Calculated properties

Compound, Space group, Functional, Remark, Result
zinc(0001)/rock salt-type tantalum carbide (110) interface, -, r2SCAN+rVV10, -, work of separation W_sep 2.66 J/m²; adhesion energy Wad (capped at twice the metal's surface energy) 1.15 J/m²; equilibrium wetting angle θeq 0 deg; interface spacing 2.12 angstrom
film of monoclinic lanthanum disilicate (001) on rhombohedral cadmium cyanamide (01-12), -, r2SCAN+rVV10 with HSE06 band edges, -, valence band offset ΔEv (positive if lower in the substrate) -1.20 eV; conduction band offset ΔEc (positive if lower in the substrate) 2.15 eV
tetragonal Al3Co4Ta, I4/mmm, r²SCAN, -, shear modulus 119 GPa; elastic modulus (E) 297 GPa
"cubic platinum(111) on hexagonal beryllium oxide (0001)B, coincidence cell 3", -, r2SCAN+rVV10 with HSE06 band edges, this method failed a lab check: a barrier's change between two metals on one substrate, electron injection barrier 5.51 eV; hole injection barrier 4.08 eV
orthorhombic copper germanium telluride (121) on orthorhombic aluminum tetraoxycarbide (010), -, r2SCAN+rVV10 with HSE06 band edges, this method failed a lab check: a barrier's change between two metals on one substrate, electron injection barrier 2.76 eV; hole injection barrier 2.45 eV
orthorhombic CV3, Cmcm, r²SCAN, -, bulk elastic modulus 259 GPa
orthorhombic Cu2SnTe3(010) on tetragonal barium calcium tungstate (112), -, r2SCAN+rVV10 with HSE06 band edges, this method failed a lab check: a barrier's change between two metals on one substrate, electron injection barrier 0.874 eV; hole injection barrier 3.37 eV
"P42/mnm MnF2(100) on P42/mnm SnO2(100), fit 2", -, r2SCAN+rVV10 with HSE06 band edges, -, valence band offset ΔEv (positive if lower in the substrate) 1.10 eV; conduction band offset ΔEc (positive if lower in the substrate) 3.06 eV
orthorhombic HfPtZn2, Cmcm, r²SCAN, -, bulk elastic modulus 144 GPa
interface between cobalt monosilicide and InAlP2(001), -, r2SCAN with HSE06 band edges, this method failed a lab check: a barrier's change between two contacts on one III–V crystal; this method failed a lab check: a barrier's change between two nitrides or other such compounds on Si or Ge, electron injection barrier 1.24 eV; hole injection barrier 0.990 eV
lanthanum oxyiodide/gallium(II) sulfide van der Waals heterostructure, -, HSE06 with r2SCAN's spin-orbit shift, -, theoretical Eg(bottom layer) 3.30 eV; theoretical Eg(top layer) 4.50 eV
Al0.875Ga0.125As/AlAs0.875P0.125 on GaAs(001), -, HSE06 with spin–orbit coupling, -, conduction band offset ΔEc (positive if lower in the first layer) -0.120 eV; valence band offset ΔEv (positive if lower in the second layer) 0.129 eV; theoretical Eg(first layer) 1.96 eV; theoretical Eg(second layer) 1.97 eV